First-principles data

La$_2$Rh$_4$NiPdB$_2$ (I4/mmm, #139) (uniaxial [001] strain of -3%) was studied in DFT-HSE06, where its mean density of states in a window of roughly ±0.2 eV centred on E$_F$ equals 0.106 states/eV per atom, its E(ε) − E(0) equals 9.861 meV per atom and its σ (uniaxial, tension positive) equals -7.127 GPa.

Within DFT-r2SCAN, tantalum niobium germanide (TaNbGe) (Fmmm, #69) (at the lattice parameters of TaNbSi) is found to have a mean density of states in a window of roughly ±0.2 eV centred on E$_F$ of 0.626 states/eV per atom.

Experiment gives MnRh (tetragonal CuAu (L1_0) type, P4/mmm) an ordered moment of 2.3 μB (for Mn, 77 K, neutron diffraction). Within HSEsol, B2 MnRh is found to have a mean density of states in a window of roughly ±0.2 eV centred on E$_F$ of 0.703 states/eV per atom, a spin polarization P close to the Fermi level of 46.71 % and a largest local magnetic moment (spin contribution) of 4.153 μ_B.

Sr2MgZn (P4/mmm) (+3.38% shear strain between [100] and [001]) was studied in SCAN, where its mean density of states in a window of roughly ±0.2 eV centred on E$_F$ equals 0.748 states/eV per atom, its average Fermi velocity equals 4.407 10⁵ m/s, its E(ε) − E(0) equals 3.234 meV per atom and its shearing stress equals 0.877 GPa.